Calculated properties

Q: What does r2SCAN+rVV10 give for NaSr4TlN2 in R-3m?
A: The magnetization M is 0.0 μ_B/atom.

Task: estimate the r2SCAN result for Li3SrNiP2 in R3m (remark: the magnetic order is undecided).
Answer: magnetization M 0.0 μ_B/atom

Q: What does r2SCAN give for TaWO5(ClO2) in P-1?
A: The magnetization M is 0.0 μ_B/atom.

Task: estimate the r2SCAN result for NaInSn6 in Fm-3m.
Answer: magnetization M 0.0 μ_B/atom

Task: estimate the r2SCAN result for Na2TiGeO5 in Ima2.
Answer: magnetization M 0.0 μ_B/atom

Q: What does r2SCAN give for BiHg3S4Cl in P63mc?
A: The magnetization M is 0.0 μ_B/atom.

Task: estimate the r2SCAN+rVV10 result for CsHS in P4/nmm.
Answer: magnetization M 0.0 μ_B/atom

Q: What does r2SCAN+rVV10 give for KTlWO4 in C2/m?
A: The magnetization M is 0.0 μ_B/atom.

Task: estimate the r2SCAN+D4 result for NO2ClF2 in P1.
Answer: magnetization M 0.0 μ_B/atom

Task: estimate the r2SCAN+rVV10 result for YGa3 in Pm-3m.
Answer: magnetization M 0.0 μ_B/atom

Q: What does r2SCAN+rVV10 give for Rb2SCl6 in Fm-3m?
A: The magnetization M is 0.0 μ_B/atom.

Task: estimate the r2SCAN+rVV10 result for Pd2TeCl2 in Ibam.
Answer: magnetization M 0.0 μ_B/atom